First-principles data

* SrVF6 [Fm-3m], element: K: derived from the filling of voids (a learned potential's choice of filling) K insertion capacity 92 mAh/g